Simulation summary

formation of 2 NH2* from N2H4* on Ir(211) at a precoverage of 9.1 NH nm⁻², surface cell area 1.09 nm² by harmonic transition-state theory on rev-vdW-DF2 (remark: this method missed its lab check on clean surfaces' barriers; the layer rearranges into a higher form than its reference, and a lower one may exist; the barrier may be too high, as the path starts above the reactants' lowest state; the saddle has no imaginary mode on a rigid slab; the barrier may be too low, as DFT didn't follow the whole path) -> log10 k_b (s⁻¹ per site, unit coverages) at 300 °C -3.9
amorphous InGaZnO4 slab bearing 6.9 OH per square nanometer of surface, band of the bend of OH bonded to Ga and In (mixed with the bend of OH bonded to two Zn; the lower in wavenumber of 2 such; one mode per cell) at the reacting site before the step O-SiH3* + H2O → O-SiH2(OH)* + H2 (earlier: SiH3(NiPr2) binds at O-H and loses NiPr2 as HNiPr2), cell area 1.2 nm² by GGA-PBEsol (remark: not checked against measurements; one small patch, and a learned potential made the glass) -> infrared intensity per cell for polarization perpendicular to the surface 0.3 km/mol
isolated Al adatom at the B-type step (triangular microfacet) on Rh(111) by GGA-PBEsol -> nearest-neighbor Rh distance at the step foot 2.42 Å, q_Bader at the step foot 1.37 e, size of the Hirshfeld local spin moment at the step foot 0.00 Bohr magnetons
OH/NH-terminated β-Si3N4(0001) (6.0 OH/nm², 6.0 NH/nm²), etch step (*N)2(*NH)Si(OH) + HF(g) + NH3(g) → (*N)(*NH)SiF(OH) + *NH + NH3(g) (HF breaking the Si-N back bond (to *N), with NH3 as the proton's relay), 1.50 nm² surface cell by rev-vdW-DF2//r²SCAN+rVV10 (remark: r2SCAN+rVV10 missed its lab check on barriers; a higher saddle may lie on the way; the saddle covers only a later part of the step; the surface is metastable, as it has a lower form) -> barrier height relative to the separated reactants -0.07 eV
amorphous indium-zinc oxide (2:1 In:Zn), O atom (bonded to 4 In at 2.18 to 2.26 Å), quenched, defect-free, sample ID 4 by r2SCAN meta-GGA (remark: such values missed their lab check; a learned potential made the glass) -> C_Q(¹⁷O) 1.95 MHz, electric field gradient asymmetry parameter 0.42
aqueous conversion of [La(NO3)(OH)(H2O)6]⁺ (distorted dodecahedral, singlet, ligand bound by 1 O) to [La(NO3)(OH)(H2O)4]⁺ (pentagonal bipyramidal, singlet, ligand bound by 2 O), balanced by liquid water; ligand, in any protonation state: nitrate by LC-ωPBE-D3(BJ)/SMD//B3LYP-D4 with no outer waters (remark: not checked against measurements) -> standard Gibbs energy change (ΔG°, 25 °C) -16.7 kJ/mol
amorphous In-Ga oxide (In:Ga = 1:1), O atom (bonded to 2 In and 1 Ga; 3.04 Å from the defect) at an O vacancy holding one H (charge -1; as H on metal; the missing O was bonded to 1 In and 3 Ga; nearest metals In at 1.5 Å, Ga at 1.7 Å, Ga at 2.1 Å, Ga at 2.7 Å and Ga at 3.0 Å) by HSE06 on r²SCAN geometries (remark: such values missed their lab check; a learned potential made the glass; metals trap two of the electrons, and in HSE06 such forms are almost never as stable as charge +1; includes a lasting rearrangement of the glass) -> C_Q(¹⁷O) 6.25 MHz
amorphous In-Zn oxide (In:Zn = 1:5), O atom (neighbours Zn at 2.00 Å (which has 5 O), Zn at 2.02 Å (5 O), Zn at 2.06 Å (4 O), Zn at 2.17 Å (5 O), In at 2.17 Å (6 O)), defect-free, quenched sample 3, 1 eV broadening, energy scale calibrated to ZnO's measured peak by r²SCAN with half a core hole (remark: not checked against measurements; a learned potential made the glass) -> σ_peak (O K-edge absorption, 1st of 2 peaks) 0.79 Mb, absolute height of the 2nd of 2 peaks in the oxygen K-edge absorption spectrum 1.15 Mb
AlGaSb2 [P-4m2, tetragonal], interstitial N (N_i), alloy with ordered site occupancies by DD-RSH-CAM -> nearest-neighbour N–Al distance, charge state +1 1.82 Å, nearest-neighbour N–Al distance, charge state 0 1.81 Å, nearest-neighbour N–Al distance, charge state -1 1.80 Å
rutile tin dioxide, Ca substituting for Sn (Ca_Sn), total spin moment of 3 μB in the +1 charge state and 2 μB in the 0 charge state by HISS (remark: the spin is unsure; such barriers missed their lab check, and real ones can be far lower) -> nonradiative electron capture barrier in the Marcus approximation, charge state +1 before capture 0.58 eV, ΔE_b for hole capture, q = 0 (classical, from potential energy curves along the configuration coordinate) 0.03 eV, Marcus hole-capture barrier, q = 0 0.03 eV
gaseous MgH(NEt2), name: (diethylamido)hydridomagnesium by G0W0@ωB97X-D3(BJ)//ωB97X-D3(BJ) (remark: not checked against measurements) -> binding energy of the occupied level numbered 8 from the HOMO, degenerate sets counted once 13.9 eV, binding energy of the occupied level numbered 9 from the HOMO, degenerate sets counted once 14.6 eV, binding energy of the occupied level numbered 10 from the HOMO, degenerate sets counted once 15.3 eV, binding energy of the occupied level numbered 11 from the HOMO, degenerate sets counted once 15.8 eV, binding energy of the occupied level numbered 12 from the HOMO, degenerate sets counted once 15.9 eV, binding energy of the occupied level numbered 13 from the HOMO, degenerate sets counted once 19.0 eV
ZnF2 (110) with one ZnF2 unit added, ligand transfer F* + SiCl4 → Cl* + SiFCl3, which hands Cl to the added Zn atom (originally bonded to 5 F), 1.65 nm² surface cell by HSE06-D3(BJ)//r²SCAN+rVV10 (remark: r2SCAN+rVV10 missed its lab check on barriers; a barrierless path may exist; the product has a lower form) -> effective activation energy E_a,eff (largest uphill climb from any state to a later one, desorption included) 0.77 eV